DFT results

DFT-r2SCAN gives rhombohedral Fe₈Al (space group R-3) a mass density of 7.40 g/cm^3, an energy above the lowest-energy combination of other phases of 1 meV atom⁻¹, a cohesive energy E_c of 4.64 eV/atom and an electronic density of states at the Fermi level N(E_F) of 0.50 per eV per atom.
r²SCAN+rVV10 gives monoclinic Ga₂Te₅ (space group C2/m) a mass density of 5.73 g/cm^3, an energy above the lowest-energy combination of other phases of 7 meV atom⁻¹ and a cohesive energy E_c of 2.91 eV/atom. Experiment gives Ga2Te5 (tetragonal, I4/m) a density of 5.85 g/cm³ (single crystal, directly measured density).